DFT results

We ran WC on a two-dimensional (2D) nanosheet of tungsten disulfide (remark: doubtful) and found that its mean electron effective mass is 0.30 electron masses.

We ran PET-OMAD-S (machine-learned potential) on CuAl2CGe (P3m1) (remark: without LO-TO splitting) and found that its highest zone-center phonon frequency is 660 cm⁻¹.